Calculated properties

G0W0@r2SCAN+U with spin-orbit coupling gives orthorhombic Li3CrO4 (Pmn21, No. 31) (start: r²SCAN+U) a G0W0(r2SCAN+U) quasiparticle gap including SOC of 2.65 eV and a spin splitting of the conduction band edge (G0W0 on r2SCAN+U with SOC) of 0.74 eV.
G0W0@r2SCAN+U with spin-orbit coupling predicts that tetragonal BaSrCu2O4 (P4/mmm, No. 123) (start: r²SCAN+U) has a G0W0(r2SCAN+U) quasiparticle gap including SOC of 1.73 eV and a spin splitting of the conduction band edge (G0W0 on r2SCAN+U with SOC) of 0.00 eV.